Computed values

| Compound | Space group | Case | Method | Remark | Result |
|---|---|---|---|---|---|
| am-InGaZnO4 | - | O atom (neighbours Ga at 1.85 Å (which has 4 O), In at 2.12 Å (5 O), In at 2.15 Å (5 O); 3.63 Å from the defect) at an O vacancy holding two H (charge 0; as two H on metals; the missing O was bonded to 3 In and 1 Ga; nearest metals Ga at 1.7 Å, In at 2.1 Å, In at 2.3 Å, In at 2.6 Å and Zn at 3.4 Å) | HSE06 on r2SCAN geometries | such values missed their lab check; a learned potential made the glass | nuclear quadrupole coupling constant C_Q of ¹⁷O 4.68 MHz; EFG tensor asymmetry 0.40 |
| α-quartz silica | P3221 | Os at the Si position, overall spin moment 3 μB when the defect charge is -1, 2 μB when it is -2, metastable arrangement when it is -1 | HISS | such values missed their lab check | Franck–Condon shift dFC in charge state -1, from the geometry of charge state -2 1.43 eV; dimensionless Huang–Rhys coupling constant S for the defect relaxing in charge state -1 from its charge -2 geometry 59; 1D effective phonon energy ħΩ, charge -1, -1/-2 CCD 19 meV; Franck–Condon shift dFC in charge state -2, from the geometry of charge state -1 1.34 eV; dimensionless Huang–Rhys coupling constant S for the defect relaxing in charge state -2 from its charge -1 geometry 38; 1D effective phonon energy ħΩ, charge -2, -1/-2 CCD 29 meV |